GeS (space group P63mc, #186) by rVV10 -> length of lattice vector a 3.684 angstrom, cell length c 7.917 angstrom, density 3.737 g/cm³, nearest-neighbor distance averaged over all atoms 2.514 angstrom, average layer-to-layer distance 3.958 angstrom [measured: GeS (amorphous): density = 3.31 g/cm³]
Ir5Rh4Co (space group P4/mmm, #123) by r²SCAN (remark: doubtful) -> Hill-averaged shear modulus GH 189.3 GPa, Young's modulus E in the Hill approximation 473.3 GPa, C11 590.2 GPa, C12 138.3 GPa, C13 222.5 GPa, C33 493.4 GPa
TiRu3O8 (space group P2/m, #10) by r2SCAN+D3(BJ)-ATM -> DOS near EF (about ±0.4 eV) 0.578 states/eV per atom
M-type LuTaO4 (space group C2/c, #15), Ca_Ta, 1-in-4 replacement by BEEF-vdW -> total spin moment per cell 3 Bohr magnetons, highest spin magnetic moment among all atomic sites 0.519 Bohr magnetons
InAlPSb (space group P2221, #17), As_Sb, 12.5% As doping by HSE -> length of lattice vector a 5.987 angstrom, cell parameter along the b axis 5.991 angstrom, cell length c 5.972 angstrom, average distance from the dopant site to its 4 nearest neighbors 2.554 angstrom, per-atom volume change ΔV/V0 -1.459 %
Mn5Fe2Ni3 (space group P4/mmm, #123) by GGA-PBEsol -> frequency of the lowest Γ-point optical mode (negative values denote imaginary frequencies) 93.19 cm^-1
La3CuSiS7 (space group P63), As substituting for S (site 3 of 3), 1 in 28 by r²SCAN -> total spin moment per cell 1 Bohr magnetons, highest spin magnetic moment among all atomic sites 0.318 Bohr magnetons
Mg3ZrPt2 (space group Pmc21, #26), neutral Mg_Pt (next to 5 Mg and 4 Zr), 24-atom host supercell, chemical potentials taken from the elemental phases by r2SCAN+D3(BJ)-ATM -> E_f 3.3 eV
HfGeO4 (space group P-421m, #113) by HISS -> computed Eg (direct) 5.457 eV
HfTeHI (space group R3m, #160), neutral Te_I, 28-atom host supercell, chemical potentials taken from the elemental phases by r2SCAN+D3(BJ) -> E_f 1.3 eV
ZrCuGa (space group F-43m, #216), (110) face, 10.5 Å thin film by GGA-PBEsol -> surface energy σ 2.1 J/m2
IrB3 (space group P-6m2, #187), (11-20) face, 7.3 Å thin film by SG4 -> surface energy σ 2.4 J/m2
HfFePdAl (space group I-4m2, #119) by MS0 -> DOS near EF (about ±0.4 eV) 0.415 states/eV per atom, highest spin magnetic moment among all atomic sites 1.377 Bohr magnetons
Cd4ZnS4Te (space group I-4m2, #119), Br_S (next to 4 Cd), 1-in-12 replacement by HSE (remark: doubtful: it includes the strain energy of another functional's geometry) -> ΔE_sub 1.2 eV
LiZnBO3 (space group P-1, #2), neutral Li_Zn (3-fold site), 48-atom host supercell by r²SCAN -> mean radial displacement of the defect's first coordination shell (positive outward) -0.027 angstrom, greatest distance moved by any host atom 0.299 angstrom
Sc3Au2Cu (space group P4/mmm), (110) surface, 9.4 Å film by r2SCAN+SOC -> DOS near EF (about ±0.2 eV) 0.823 states/eV per atom
La2Pd (space group R-3m, #166) by SOGGA -> DOS near EF (about ±0.4 eV) 1.172 states/eV per atom
Rb2TeCl2Br4 (space group I4/m, #87), S_Te, 1-in-4 replacement by GGA-PBEsol -> ΔE_sub 2.0 eV
HfRe2S3Se2Te (space group Cm, #8) by r2SCAN+rVV10 -> density 8.304 g/cm³, nearest-neighbor distance averaged over all atoms 2.470 angstrom, length of lattice vector a 17.17 angstrom, cell parameter along the b axis 3.344 angstrom, cell length c 6.812 angstrom, conventional-cell β 107.5 deg
La2YGaN (space group P4/mmm, #123), neutral Ga_La, 30-atom host supercell by v2-sregTM -> DOS near EF (about ±0.4 eV) 0.611 states/eV per atom
La2Pd2Bi (space group P4/mbm, #127), neutral Bi_La, 30-atom host supercell by HSE -> DOS near EF (about ±0.4 eV) 0.455 states/eV per atom
Co2AgCu (space group I4/mmm, #139), (100) face, 8.9 Å thin film by HISS -> computed energy gap 0.0 eV
Be2HgZnTe4 (space group P3m1, #156), (11-20) face, 6.3 Å thin film by HSE -> EA 3.5 eV
Mg4PtPdGe2 (space group P-6m2, #187), (11-20) face, 8.8 Å thin film by r²SCAN (remark: doubtful) -> work function Φ 4.1 eV
Mg2CoH5 (space group P4/nmm), neutral Mg-on-Co antisite, 32-atom cell, from the pure elements by MS1 -> E_f 4.1 eV
Hf2Zr2S5O (space group Cm, #8) by r²SCAN (remark: doubtful: the cell and its end members may not have kept one structure) -> ΔE_mix vs. C2/m HfZrS3 and C2/m HfZrO3 30.76 meV/atom
Mg3Zn3S5Se (space group Cm), neutral S vacancy (site 2 of 3), 36-atom cell, from the pure elements by PBEsol+D3 (remark: doubtful: it includes the strain energy of another functional's geometry) -> E_f 4.4 eV
YCu4 (space group I4/mmm, #139), (001) face, 6.7 Å thin film by HISS -> DOS near EF (about ±0.2 eV) 0.323 states/eV per atom
LaAu2Ge2 (space group I4/mmm, #139), neutral V_La, 25-atom host supercell by HSE03 -> DOS near EF (about ±0.4 eV) 0.282 states/eV per atom
FeSi-type RuSi (space group P213, #198), Mo_Si, 1-in-16 replacement by r²SCAN -> ΔE_sub 2.3 eV
La2Ir4CuAs3 (space group P-4m2, #115), neutral V_As (4-fold site), 40-atom host supercell, chemical potentials taken from the elemental phases by GGA-PBEsol -> E_f 3.6 eV
GeSb2Te4 (space group R3m, #160), nanosheet, number of layers: 1 by r2SCAN+rVV10 -> nearest-neighbor distance averaged over all atoms 2.963 angstrom, out-of-plane distance between the outermost atoms 11.09 angstrom, length of lattice vector a 4.219 angstrom